Computed values

| Crystal | Symmetry | System | Method | Remark | Result | experiment |
|---|---|---|---|---|---|---|
| NaCu5Cd2Ga4 | P4/mbm | (001) slab | DFT (r2SCAN) | - | specific surface energy 0.74 J m⁻² | - |
| CdGaON | P-3m1 | - | DD-r2SCANH with spin-orbit coupling | - | theoretical band gap 1.08 eV | - |
| ordered In0.5Al0.5Se | I4/mcm | (100) slab | r2SCAN+rVV10 | perhaps lowered by a distortion | specific surface energy 0.31 J m⁻² | - |
| Rb2MgZn2Si2H12 | R-3m | - | hybrid DFT (HSE06) | - | theoretical band gap 3.88 eV | - |
| Mg15NiSi16As32 | P2 | - | DFT (r2SCAN) | - | K0 66 GPa | - |
| Ag2Au8Al | C2/m | - | RPBE | on (51−1) | EDL capacitance calculated with the RPBE functional 14.8 μF/cm²; zero-charge potential calculated with the RPBE functional 0.08 V | - |
| GdCuO2 | R-3m | (01-12) surface | the study of adsorption in HSE06 (starting from r2SCAN's structures) | - | adsorption energy E_ads of OH calculated with the HSE06 hybrid functional 0.32 eV | - |
| Na4Cr5O10 | C2/m | - | r2SCAN+U | - | theoretical lowest direct bandgap 0.11 eV | - |
| Ag2SiS3 | P2_1/c | - | hybrid DFT (HSE06) | - | theoretical lowest direct bandgap 2.69 eV; theoretical SOC-corrected band gap 2.52 eV; volumetric mass density 4.25 g/cm3; decomposition energy ΔEd (compound minus competing phases) -1 meV/atom | density = 4.3988 g/cm³ (monoclinic, calculated from X-ray cell) |
| SrMnSiO5 | C2/c | neutral missing O atom (v_O), O-rich conditions | DFT (r2SCAN) | - | E_f 2.19 eV | - |
| MnZn5In11AlSn6Sb24 | P1 | - | r2SCAN+rVV10 | - | rigidity modulus 24 GPa; tensile modulus 62 GPa | - |
| Hf3AsN3 | P-31m | (0001) slab | DFT (r2SCAN) | - | workfunction 5.54 eV | - |